First-principles data

Q: What does PBE give for In3AlPAs3 (space group Pm)?
A: The ρ is 4.802 g/cm³, the nearest-neighbor distance averaged over all atoms is 2.538 Å, the lattice constant a is 6.001 Å, the b is 4.252 Å, the c is 8.500 Å and the conventional unit-cell parameter β is 90.10 deg.

Q: What does PBE give for AgCdSb (space group F-43m) (remark: doubtful)?
A: The DOS within ~0.4 eV of E_F is 0.357 states/eV per atom.